Computed values

Within r²SCAN shifted to the HSE06 gap, Li2GaBS4 in #82 is found to have a long-wavelength refractive index of 2.21, an electronic part of the relative permittivity (εel) of 4.90, a real part of the complex refractive index at 589 nm of 2.29, a long-wavelength Δn of 0.009, an optical anisotropy Δn (589 nm) of 0.015 and an Abbe value of 23.
Zn2BeO3 in #44 was studied in r²SCAN shifted to the HSE06 gap, where its long-wavelength refractive index equals 1.86, its electronic part of the relative permittivity (εel) equals 3.45, its real part of the complex refractive index at 589 nm equals 1.89, its long-wavelength Δn equals 0.026, its optical anisotropy Δn (589 nm) equals 0.026 and its Abbe value equals 31.
Within r²SCAN+U shifted to the HSE06 gap, LiNiIrO4 in #74 is found to have a long-wavelength refractive index of 2.97, an electronic part of the relative permittivity (εel) of 8.80, a real part of the complex refractive index at 589 nm of 2.14, a long-wavelength Δn of 1.027, an optical anisotropy Δn (589 nm) of 0.686 and a direct absorption onset at α = 1 μm⁻¹ of 0.78 eV.
Within r²SCAN+rVV10 shifted to the HSE06 gap, Sr2MgBi2 in #36 is found to have a long-wavelength refractive index of 3.23, an electronic part of the relative permittivity (εel) of 10.4, a real part of the complex refractive index at 589 nm of 4.16, a long-wavelength Δn of 0.033, an optical anisotropy Δn (589 nm) of 0.334 and a direct absorption onset at α = 1 μm⁻¹ of 1.13 eV.
Fr2AgAlCl6 in Fm-3m was studied in r²SCAN+rVV10 shifted to the HSE06 gap, where its long-wavelength refractive index equals 1.82, its electronic part of the relative permittivity (εel) equals 3.32, its real part of the complex refractive index at 589 nm equals 1.85, its Abbe value equals 40, its direct absorption onset at α = 1 μm⁻¹ equals 4.42 eV and its theoretical absorption threshold measured from the band-gap energy equals 0.68 eV.
Within r²SCAN shifted to the HSE06 gap, LaCuW2O8 in #2 is found to have a long-wavelength refractive index of 2.19, an electronic part of the relative permittivity (εel) of 4.81, a real part of the complex refractive index at 589 nm of 2.31, a long-wavelength Δn of 0.190, an optical anisotropy Δn (589 nm) of 0.261 and a direct absorption onset at α = 1 μm⁻¹ of 2.80 eV.
ScZr3F15 in R-3c was studied in r²SCAN shifted to the HSE06 gap, where its long-wavelength refractive index equals 1.58, its electronic part of the relative permittivity (εel) equals 2.50, its real part of the complex refractive index at 589 nm equals 1.59, its long-wavelength Δn equals 0.005, its optical anisotropy Δn (589 nm) equals 0.005 and its Abbe value equals 74.
Li2CrTiO4 in #62 was studied in r²SCAN+U shifted to the HSE06 gap, where its long-wavelength refractive index equals 2.16, its electronic part of the relative permittivity (εel) equals 4.66, its real part of the complex refractive index at 589 nm equals 2.47, its long-wavelength Δn equals 0.133, its optical anisotropy Δn (589 nm) equals 0.512 and its direct absorption onset at α = 1 μm⁻¹ equals 2.17 eV.
CdCN3H6Br3 in C2/c was studied in r²SCAN+rVV10 shifted to the HSE06 gap, where its long-wavelength refractive index equals 1.79, its electronic part of the relative permittivity (εel) equals 3.19, its real part of the complex refractive index at 589 nm equals 1.82, its long-wavelength Δn equals 0.107, its optical anisotropy Δn (589 nm) equals 0.113 and its Abbe value equals 30.
Within r²SCAN shifted to the HSE06 gap, KSb2O4(PO4) in #15 is found to have a long-wavelength refractive index of 1.72, an electronic part of the relative permittivity (εel) of 2.95, a real part of the complex refractive index at 589 nm of 1.74, a long-wavelength Δn of 0.011, an optical anisotropy Δn (589 nm) of 0.012 and an Abbe value of 48.
Li3GaP2 in #72 was studied in r²SCAN shifted to the HSE06 gap, where its long-wavelength refractive index equals 2.83, its electronic part of the relative permittivity (εel) equals 8.01, its real part of the complex refractive index at 589 nm equals 3.17, its long-wavelength Δn equals 0.297, its optical anisotropy Δn (589 nm) equals 0.392 and its direct absorption onset at α = 1 μm⁻¹ equals 2.37 eV.
RbCrSbCl6 in C2 was studied in r²SCAN+U+rVV10 shifted to the HSE06 gap, where its long-wavelength refractive index equals 1.79, its electronic part of the relative permittivity (εel) equals 3.20, its real part of the complex refractive index at 589 nm equals 1.83, its long-wavelength Δn equals 0.046, its optical anisotropy Δn (589 nm) equals 0.051 and its Abbe value equals 26.